First-principles data

Sr4IrGe (C2/c); r²SCAN; ⟨q_Bader⟩(Sr) 1.14 e; ⟨q_Bader⟩(Ir) -2.15 e; ⟨q_Bader⟩(Ge) -2.43 e
calcium iron vanadium oxide (Ca3Fe4V6O24) (P-1); r2SCAN+U; ⟨q_Bader⟩(Ca) 1.64 e; ⟨q_Bader⟩(Fe) 2.01 e; ⟨q_Bader⟩(V) 2.30 e; ⟨q_Bader⟩(O) -1.11 e
Ti5Rh4In intermetallic (P4/mmm); r²SCAN; ⟨q_Bader⟩(Ti) 1.33 e; ⟨q_Bader⟩(Rh) -1.45 e; ⟨q_Bader⟩(In) -0.83 e
LaCoAl intermetallic (C2/m); r²SCAN; ⟨q_Bader⟩(La) 1.12 e; ⟨q_Bader⟩(Co) -1.63 e; ⟨q_Bader⟩(Al) 0.52 e